We ran r²SCAN+rVV10 on cubic GaAs(111)B with a cubic Li2Te(111) overlayer and found that its work of separation is 0.574 J/m², its shortest distance across is 2.59 Å and its interface dipole is -0.838 eV.
When Ti on CdS(0001) is calculated with r²SCAN with HSE06 band edges (remark: this method failed a lab check: a barrier's change between two contacts on one III–V crystal; this method failed a lab check: a barrier's change between two nitrides or other such compounds on Si or Ge), the electron barrier is -0.375 eV and the hole barrier is 2.54 eV. When Ti on CdS is measured, the Schottky barrier for electrons is 0.84 eV (300 K, n-type; average where reported values spread).
When the cubic Na2S(110)/cubic InSb(110) heterointerface is calculated with r²SCAN+rVV10 with HSE06 band edges, the valence offset (film less substrate) is -2.56 eV and the conduction offset (film less substrate) is 0.940 eV.
When NiSi on Ga2AsSb(001) is calculated with DFT-r2SCAN, the interface energy is 1.11 J/m².
We ran r²SCAN+rVV10 with HSE06 band edges on the orthorhombic NdRhO3(001)/cubic Ge(110) heterointerface (remark: 4f levels left out) and found that its valence offset (film less substrate) is -1.61 eV and its conduction offset (film less substrate) is -0.0188 eV.
When trigonal GaPO4(10-10) with a hexagonal Nb2AlC(0001) overlayer, fit 2 is calculated with r²SCAN+rVV10 (remark: this method failed a lab check: work of separation), the work of separation is 1.70 J/m².
When MoSi2 on top of Ge(110) is calculated with DFT-r2SCAN, the interface energy is 1.63 J/m².
When Ho on top of AlSb(110) is calculated with DFT-r2SCAN, the interface energy is -1.91 J/m².
When hexagonal MoN(10-10) with a tetragonal In(101) overlayer, fit 3 is calculated with r²SCAN+rVV10, the work of separation is 1.52 J/m², the shortest distance across is 2.24 Å and the contact potential is -0.428 eV.
When monolayer MoSSe (Se side down) on IrO2(110) is calculated with r²SCAN+rVV10, the unrelaxed work of separation is 0.439 J/m², the spacing is 2.44 Å, the work function of the contact is 6.06 eV and the change of vacuum level on adding the sheet is 0.0883 eV.
When Cu on Si(110) is calculated with DFT-r2SCAN, the interface energy is 0.858 J/m².
When rhombohedral KLaTe2(10-14) with a hexagonal CdS(10-10) overlayer is calculated with r²SCAN+rVV10, the work of separation is 0.530 J/m², the shortest distance across is 2.88 Å and the interface dipole is 0.967 eV.
We ran r²SCAN+rVV10 on orthorhombic LaScO3(100) with a cubic Ir(100) overlayer and found that its shortest distance across is 2.00 Å and its interface dipole is 2.02 eV.
When monolayer Bi2Se3 stacked on monolayer MgPSe3 is calculated with r²SCAN+rVV10, the binding energy is 12.6 meV/Å², the spacing is 3.50 Å and the interface dipole is 0.0861 eV.
We ran r²SCAN+rVV10 on cubic KBr(100) with a hexagonal BaAgSb(10-10) overlayer and found that its work of separation is 0.359 J/m², its shortest distance across is 2.67 Å and its interface dipole is 1.84 eV.
We ran r²SCAN+rVV10 on a stack of two Pd5AlI2 monolayers and found that its work of separation is 0.391 J/m², its shear stiffness is 29.5 GPa/nm and its gap between the layers' outermost nuclei is 2.71 Å.